Calculated properties

formula, space group, experimental value, method, result
B12Y, "Fm-3m, cubic", "linear thermal expansion coefficient = 6.6 10⁻⁶/K (UB12 type, 298 to 873 K)", GGA-PBEsol, fully quasi-harmonic average linear thermal expansivity at 300 K using the PBEsol functional 3.8 10⁻⁶/K; proportion of the expansion from γ > 0 modes offset by γ < 0 modes at 300 K in PBEsol 4 %
ordered NaTa0.5Nb0.5O3, "R3, rhombohedral", -, GGA-PBEsol, fully quasi-harmonic average linear thermal expansivity at 300 K using the PBEsol functional 16.7 10⁻⁶/K; proportion of the expansion from γ > 0 modes offset by γ < 0 modes at 300 K in PBEsol 0.0 %
MgAgAs-type GePtTi, -, -, GGA-PBEsol, fully quasi-harmonic average linear thermal expansivity at 300 K using the PBEsol functional 7.3 10⁻⁶/K; proportion of the expansion from γ > 0 modes offset by γ < 0 modes at 300 K in PBEsol 0.0 %
AsCTa2, "P63/mmc, hexagonal", -, "PBEsol, fully quasi-harmonic", fully quasi-harmonic average linear thermal expansivity at 300 K using the PBEsol functional 5.9 10⁻⁶/K
ClMg2N, "R-3m, rhombohedral", -, GGA-PBEsol, fully quasi-harmonic average linear thermal expansivity at 300 K using the PBEsol functional 18.9 10⁻⁶/K; proportion of the expansion from γ > 0 modes offset by γ < 0 modes at 300 K in PBEsol 0.0 %
Cs2S4SiZn, "C2, monoclinic", -, "PBEsol, fully quasi-harmonic", fully quasi-harmonic average linear thermal expansivity at 300 K using the PBEsol functional 57.8 10⁻⁶/K
Ag2BaGeS4, "I-42m, tetragonal", -, "PBEsol, fully quasi-harmonic", fully quasi-harmonic average linear thermal expansivity at 300 K using the PBEsol functional 12.4 10⁻⁶/K
PbSb2O6-type SrSb2O6, P-31m, -, "PBEsol, fully quasi-harmonic", fully quasi-harmonic average linear thermal expansivity at 300 K using the PBEsol functional 6.2 10⁻⁶/K
HgSnTe4Tl2, "I-42m, tetragonal", -, GGA-PBEsol, fully quasi-harmonic average linear thermal expansivity at 300 K using the PBEsol functional 36.8 10⁻⁶/K; proportion of the expansion from γ > 0 modes offset by γ < 0 modes at 300 K in PBEsol 0.0 %
LaO6SbTi, "P312, trigonal", -, "PBEsol, fully quasi-harmonic", fully quasi-harmonic average linear thermal expansivity at 300 K using the PBEsol functional 6.4 10⁻⁶/K
Cu2Mg2Se2S, R3m, -, GGA-PBEsol, fully quasi-harmonic average linear thermal expansivity at 300 K using the PBEsol functional 21.9 10⁻⁶/K; proportion of the expansion from γ > 0 modes offset by γ < 0 modes at 300 K in PBEsol 0.0 %
HgZnTe2, I-42d, -, GGA-PBEsol, fully quasi-harmonic average linear thermal expansivity at 300 K using the PBEsol functional 8.0 10⁻⁶/K; proportion of the expansion from γ > 0 modes offset by γ < 0 modes at 300 K in PBEsol 29 %